Q: What does hybrid DFT (HSE06) give for TaCr2 (space group P6_3/mmc) (structure optimized with r2SCAN)?
A: The ρ₀λ product along a (constant mean free path approximation) is 14.8 ×10⁻¹⁶ Ω m², the product of bulk resistivity and electron mean free path for current along c, with constant mean free path is 10.8 ×10⁻¹⁶ Ω m² and the ratio λ/⟨σ⟩ of mean free path to direction-averaged conductivity (constant λ) is 13.2 ×10⁻¹⁶ Ω m².

Q: What does DD-PBE0 on r2SCAN geometries give for interstitial Ru in a-SiOₓ with stoichiometry parameter x = 1.5 (total charge +1, E_F halfway between the band edges, sample mean over cells with the metal at each cell's lowest-energy site) (remark: not checked against measurements; the glass is a bond-switching model)?
A: The solution energy referenced to the isolated Ru atom is -2.32 eV.

Task: estimate the HISS result for an O vacancy near the interface of orthorhombic Hf0.5Zr0.5O2(100) on amorphous SiO2 (0.6 Å into the amorphous SiO2 from interface 1, at a site bonded to 1 Hf + 1 Si, Fermi level at the VBM of orthorhombic Hf0.5Zr0.5O2, against O2 molecules) (remark: one site in one model; not checked against measurements).
Answer: defect formation energy in charge state +1 1.97 eV and defect formation energy in charge state 0 5.48 eV

Q: What does PBE0-D3(BJ)/SMD//B3LYP-D4 give for Ga–P bond cleavage in Ga(OH)2(H2O)-PH2 (GaP cluster model) by acetic acid in aqueous solution (3 additional explicit water molecules, 1 M etchant, pathway in which the metal first binds the incoming group) (remark: this method missed its lab check; the metal has fewer neighbors than in many solids, so may react far more easily than its film; the metal may hold too few waters; ωB97M-V's barriers on metals are below measured ones)?
A: The effective activation Gibbs energy at 25 °C (maximum rise above the lowest preceding minimum, reactants included) is 59.9 kJ/mol and the log10 of the reaction rate per bond in 1/s from the Eyring equation at 25 °C with 1 M etchant is 2.3.

Q: What does r2SCAN on r2SCAN+rVV10 geometries give for the reaction Si-OH + NH3 → Si-NH2 + H2O of one molecule with one Si-OH bond in amorphous SiO2 with one OH group to six Si (modelled as Si36O75H6) (at one 1.61 Å bond picked as typical, with the attacked Si bonded to 4 O, and the leaving O to 1 H and 1 Si at an angle of 119° to the bond) (remark: the same calculation in r2SCAN+rVV10 missed its lab check on reaction energies; the glass is a bond-switching model)?
A: The E(reacted glass) + E(gas-phase by-product) − E(pristine glass) − E(gas-phase reactant) is 0.50 eV.

Q: What does PBE0-D3(BJ) give for the gas-phase reaction SnPh4 → SnPh3 + Ph?
A: The R(Sn-C_LG) in the reactant, LG = leaving group is 2.135 angstrom, the Wiberg-Mayer bond order to the leaving group (total) is 0.85, the reciprocal of the compliance constant of the bond that breaks is 225 N/m, the Σq_Bader over the atoms of the leaving ligand, reactant state is -0.41 e and the electronic dissociation energy with fragments kept at their geometries in the reactant is 348 kJ/mol.

Q: What does r2SCAN-D4/SMD//B3LYP-D4 give for the aqueous cleavage of the Si-O bond of Si(OH)3-OSn(OH)3 (a cluster model of a silicate of Sn) by water (helped by H3PO4) (3 further explicit waters, etchant at 1 mol/L, associative path) (remark: this method missed its lab check; the metal has fewer neighbors than in many solids, so may react far more easily than its film; the metal may hold too few waters; forms with a further bridge, which can be much lower, were left out)?
A: The effective activation Gibbs energy at 25 °C (maximum rise above the lowest preceding minimum, reactants included) is 65.2 kJ/mol and the log10 of the reaction rate per bond in 1/s from the Eyring equation at 25 °C with 1 M etchant is 1.4.

Task: estimate the DFT (r2SCAN) result for Fe_Al in wurtzite aluminum nitride (charge-neutral, N↑ − N↓ = 5).
Answer: smallest eigenvalue of the on-site force-constant matrix of Fe 17.3 eV/Å², intermediate principal value of the onsite force-constant tensor Φ_ii of the iron atom 19.5 eV/Å² and on-site force constant of Fe along the stiffest direction 19.5 eV/Å²

Q: What does CCSD(T)//ωB97X-D3(BJ) give for gaseous Mg(NMe2) (name: (dimethylamido)magnesium) (remark: not checked against measurements; a ground state's spin is unsure)?
A: The adiabatic IP is 6.99 eV.

Q: What does ωB97M-V/SMD//B3LYP-D4 give for the reaction of Si(NH2)2(OH)-NHSiH3 (Si3N4 cluster model) with two HF in water to break the Si–N bond (reactants plus 3 explicit H2O, preformed etchant complex conc. 1 M, associative mechanism) (remark: this method missed its lab check)?
A: The ΔG(INT3, adduct) vs. separated reactants at 25 °C is -108.0 kJ/mol, the ΔG_IM4 relative to the sum of the isolated reactants (adduct, T = 25 °C) is -64.4 kJ/mol, the ΔG (separated reactants → TS5, H transfer, T = 25 °C) is -59.4 kJ/mol, the Gibbs energy change from the separated reactants to the fifth intermediate (adduct) at 25 °C is -67.0 kJ/mol, the Gibbs free energy of TS6 (Si-N bond cleavage) relative to the separated reactants at 25 °C is -57.1 kJ/mol and the G(product complex) − G(separated reactants) at 25 °C is -134.3 kJ/mol.

Q: What does HSE06 (relaxed in HSE06) give for a-InGaZnO (In:Ga:Zn = 3:1:1) with one O atom replaced by N (O site originally coordinated by Ga (2.00 Å) and three In (2.19, 2.32 and 2.34 Å)) (remark: a learned potential made the glass; not checked against measurements, and a related check on crystals missed; the RPA puts such levels lower in energy; one site in one model)?
A: The transition level (1+/1-) below E_c is 0.81 eV.

Q: What does PBE0-D3(BJ)/SMD//B3LYP-D4 give for aqueous-phase splitting of the Ga(OH)2(H2O)-OSn(OH)3 cluster at its Ga-O linkage by H3PO4 (model for IGZO, ITO and other In, Ga, Zn or Sn oxides) (3 additional explicit water molecules, 1 M etchant, pathway in which the metal first binds the incoming group) (remark: this method missed its lab check; the change with temperature is unreliable; rough, as its top isn't a saddle; the metal has fewer neighbors than in many solids, so may react far more easily than its film; the metal may hold too few waters; ωB97M-V's barriers on metals are below measured ones; forms with a further bridge, which can be much lower, were left out)?
A: The log10 of the reaction rate per bond in 1/s from the Eyring equation at 80 °C with 1 M etchant is 8.6 and the log10 of the reaction rate per bond in 1/s from the Eyring equation at 160 °C with 1 M etchant is 9.5.

Q: What does HSE06 on r2SCAN+rVV10 geometries give for wurtzite GaN with Lu on 16.7% of the cation sites ((0001) film at -1% biaxial strain, one quasi-random Ga40Lu8N48 cell) (remark: this method missed its lab check)?
A: The calculated E_g (counting any defect levels) is 3.40 eV.

Q: What does DFT-PBEsol give for the H_i-Va_Ge complex in diamond-cubic germanium (at the measured lattice, charge -3, C3v symmetry, local vibrational mode: the highest of 2, mainly a stretch of Ge-H) (remark: the cell may be too small)?
A: The ω_harm (64-site cell, 1 k-point) is 1782 cm-1.

Q: What does HISS + transition-state theory with a kT/h prefactor give for regular Si-Si bond near the Si4O5N2/Si(001) interface (1.0 Å into the Si from interface 1, total charge 0, reaction: Si-Si + NH3 → Si-NH2 + H-Si) (remark: one path at one site in one model; not checked against measurements)?
A: The common logarithm of the forward rate coefficient in s⁻¹, with zero-point correction, at 125 °C is -17.4, the common logarithm of the forward rate coefficient in s⁻¹, with zero-point correction, at 400 °C is -4.8, the log10 of the ZPE-corrected reverse rate constant in s⁻¹ at 125 °C is -10.0 and the log10 of the ZPE-corrected reverse rate constant in s⁻¹ at 400 °C is -0.4.

Task: estimate the r2SCAN+rVV10//rev-vdW-DF2 result for the reaction MoBr* + H* → Mo* + HBr* on Mo/N-terminated β-Mo2N(001) (remark: the same calculation in rev-vdW-DF2 missed its lab check; the program warned about an electronic state; probably too high; no saddle, and the path may rise further).
Answer: E_a along the proposed path (from separately adsorbed reactants) 2.65 eV

Q: What does PBEsol ΔSCF on r2SCAN geometries give for the Ge_Si-As_Si complex in diamond cubic silicon (space group Fd-3m) (charge +1, atom: As with 3 Si at 2.41 to 2.42 Å and 1 Ge at 2.48 Å, part of the defect) (remark: such values missed their lab check; one k-point can split like atoms by about 0.3 eV)?
A: The ΔE_B(As 3d) relative to As_Si (q = +1) is -0.05 eV.

Q: What does scalar-relativistic r2SCAN give for a neutral Xe atom interacting with a neutral Bi atom in vacuum (minimum-energy electronic state among those found)?
A: The HOMO eigenvalue at an interatomic distance of 2.6 Å is -3.70 eV, the HOMO eigenvalue at an interatomic distance of 2.8 Å is -3.74 eV, the HOMO eigenvalue at an interatomic distance of 3 Å is -4.23 eV, the HOMO eigenvalue at an interatomic distance of 3.25 Å is -4.71 eV, the HOMO eigenvalue at an interatomic distance of 3.5 Å is -5.04 eV and the HOMO eigenvalue at an interatomic distance of 3.75 Å is -5.25 eV.

Task: estimate the DFT (r2SCAN) result for an O atom (bonded to 2 In and 1 Zn; 3.63 Å from the defect) at interstitial H (charge +1; as a hydroxyl; nearest metals In at 2.6 Å, Zn at 2.7 Å, Zn at 2.7 Å, Zn at 2.7 Å and Ga at 3.3 Å) in amorphous InGaZnO4 of low density (5.24 g/cm³) (remark: not checked against measurements; a learned potential made the glass; without the cell's charged background, about 0.2 eV higher per unit of positive charge; with the core hole its sign may differ).
Answer: O 1s XPS binding energy shift (initial-state approximation) referenced to the mean of all O sites in the defect-free film 0.07 eV and defect-induced initial-state shift in the O 1s binding energy of the same atom 0.03 eV

Task: estimate the one-shot HSE06 on r2SCAN+rVV10 orbitals and geometries result for a polar o-phase (Pca21) HfO2 (011) film with 8 layers of metal ions and vacuum on both sides (polar c axis, F⁻ adsorption on the positive face and F-for-O substitution on the negative face, 2 of each per 37 Å² surface cell) (remark: this method missed its lab check; it may have no barrier to the lower form; only metastable; the k-mesh can miss a band edge).
Answer: bulk-referenced ionization potential of the positively polarized surface 7.05 eV and bulk-referenced ionization potential of the negatively polarized surface 6.69 eV

Q: What does r2SCAN-D4/SMD//B3LYP-D4 with no outer waters give for the conversion of singlet distorted octahedral [VO2Cl(H2O)3] to singlet trigonal bipyramidal [VO2Cl(H2O)2] in aqueous solution (water in the balanced reaction taken as liquid) (remark: not checked against measurements)?
A: The change in standard Gibbs free energy at 25 °C is 4.3 kJ/mol.

Q: What does r2SCAN ΔSCF on r2SCAN+rVV10 geometries give for a surface Ga atom (bonded to 3 N, and to O of the adsorbate; level with the adsorbate-free surface's top heavy atom) beside reacted acetic acid (split into C2H3O2 (on Ga) and H (on N)) on bare (10-10) face of GaN (coverage 1.01 × 10¹⁴ cm⁻²) (remark: its lab check passed, but had no case like this; other products may be lower)?
A: The Ga 2p3/2 core-level shift with respect to the substrate line is 0.30 eV, the Ga 2p3/2 BE shift from the substrate line (initial-state part only) is 0.00 eV and the final-state term of ΔE_B(Ga 2p3/2) relative to the substrate peak is 0.30 eV.

Task: estimate the LC-ωPBE-D3(BJ)/SMD//B3LYP-D4 result for the aqueous cleavage of the Si-O bond of Si(CH3)3-OSiH3 (a cluster model of a low-k organosilicate) by water (3 further explicit waters, in pure water, direct path with no adduct) (remark: this method missed its lab check).
Answer: Gibbs free energy of the reactant complex relative to the separated reactants at 25 °C 22.0 kJ/mol, ΔG‡ relative to separated reactants (Si-O forming, Si-O breaking, 4 H transfers, 25 °C) 151.3 kJ/mol and G(product complex) − G(separated reactants) at 25 °C 31.2 kJ/mol

Task: estimate the r2SCAN+rVV10 result for Cl-exchanged β-Si3N4(0001) (initially 6.0 NH2 and 6.0 NH per nm², 6.0 NH2 per nm² replaced by Cl) (cell area 1.50 nm²).
Answer: Q_Bader (mean, before modification) of surface Si that ends up bonded to 1 added Cl 3.22 e, mean atoms-in-molecules (AIM) Bader charge after the modification for surface Si having 1 added Cl in its coordination shell 3.18 e, mean interatomic distance, prior to modification, along the Si–N back bonds that stay intact, for surface Si binding 1 added Cl 1.723 angstrom and final mean length of surviving Si–N back bonds at surface Si coordinated by 1 added Cl 1.708 angstrom

Q: What does r2SCAN+rVV10 give for Ge on W's site in free-standing monolayer 2H-WS2 (remark: such values missed their lab check)?
A: The donor level (1+/0) above E_v is 0.08 eV, the donor level (1+/0) below E_c is 1.89 eV, the ε(+1/0) − E_vac is -5.87 eV, the acceptor level (0/1-) above E_v is 1.00 eV, the acceptor level (0/1-) below E_c is 0.97 eV and the ε(0/-1) − E_vac is -4.95 eV.

Q: What does RPBE give for C-segregated Ru(0001)/TiN(001) coincidence interface (one solute per 1.01 nm² of interface, lattice-matched at 16:11 surface cells with a 4.3° twist, mismatch strain of 3.1% and -0.2% taken up by TiN) (remark: not checked against measurements; an idealized interface, with no sites tried inside the TiN)?
A: The energy change on moving the solute from an interstitial site in bulk Ru to the most stable segregation site is -0.83 eV.

Q: What does transition-state theory on HSE06-D3(BJ)//r2SCAN+rVV10 give for the reaction PH3(g) → PH2* + H* (dissociative adsorption) at the two atoms of one dimer (bare Si and bare Si) on clean Si(001)-2×1, with one Sn atom in the nearest like top site that isn't bonded to the site (2.36 nm² cell) (remark: r2SCAN+rVV10 missed its lab check on barriers; the adsorbed state is at another site)?
A: The log10(k/s⁻¹) from the adsorbed state at 400 °C is 6.0, the log10(k/s⁻¹) from the adsorbed state at 600 °C is 7.5, the log10(k/s⁻¹) from the adsorbed state at 800 °C is 8.5 and the log10(k/s⁻¹) from the adsorbed state at 1000 °C is 9.1.

Q: What does harmonic transition-state theory on r2SCAN+rVV10//rev-vdW-DF2 give for the step in which adsorbed Al(CH3)2 and adsorbed TaI5 react to give adsorbed Al(CH3)2I and adsorbed TaI4 on Al-terminated Al3Ta(110) (remark: the same calculation in rev-vdW-DF2 missed its lab check on barriers; a lower minimum lies just before the saddle; further bonds break past the saddle)?
A: The log10 of the forward rate constant in s⁻¹ at 200 °C, per site at unit coverages is 13.0, the log10 of the forward rate constant in s⁻¹ at 300 °C, per site at unit coverages is 13.1 and the log10 of the forward rate constant in s⁻¹ at 400 °C, per site at unit coverages is 13.1.

Task: estimate the r2SCAN+rVV10 result for the reaction Ga-O + H2O → Ga-OH + H-O of one molecule with one Ga-O bond in Ga2O3 in the amorphous state (FS of the reaction at a single 1.93 Å bond chosen for low E_TS, 4 O around the attacked Ga and 3 Ga around the leaving O, its other bonds at 93° and 137° to this one) (remark: a learned potential made the glass; other bonds change too; the molecule falls apart with no barrier).
Answer: distance of the departing oxygen atom from the attacked gallium atom 3.23 angstrom, internuclear distance r between the attacked gallium and the oxygen of the attacking molecule 1.93 angstrom, distance d(O–H) between the molecule's O and the H being transferred 1.60 angstrom and d(O_leaving–H_transferred) 1.01 angstrom

Task: estimate the RPBE//rev-vdW-DF2 result for the reaction cyclo[C(CCH)CCHCHCH]* → cyclo[C(C)CCHCHCH]* + CH* on Ni/Si-terminated NiSi(111) (remark: not checked against measurements; the surface itself rearranges).
Answer: energy change of the surface reaction, each species adsorbed on its own 0.64 eV

Q: What does r2SCAN+rVV10 give for the reaction O-MoCl4* + GeH4 → O-MoHCl3* + GeH3Cl (ligand swap with a co-reactant; following O-H* + MoCl5 → O-MoCl4* + HCl; the grafted Mo is bonded to one O of the surface) on α-cristobalite SiO2(101) with 4.9 single silanols per nm² (1.63 nm² cell)?
A: The interatomic distance of the newly created Mo-H bond in the reaction product is 1.66 angstrom.

Q: What does RPBE give for Al (space group Fm-3m) (in shear on (110) along [001], other stresses relaxed) (remark: past the first instability in r2SCAN)?
A: The shear component of the Cauchy stress at an imposed shear strain of 21% is 6.32 GPa, the shear component of the Cauchy stress at an imposed shear strain of 24.5% is 6.96 GPa, the shear component of the Cauchy stress at an imposed shear strain of 28% is 7.38 GPa, the shear component of the Cauchy stress at an imposed shear strain of 29.6% is 7.43 GPa, the shear component of the Cauchy stress at an imposed shear strain of 31.5% is 7.36 GPa and the shear component of the Cauchy stress at an imposed shear strain of 35% is 6.91 GPa.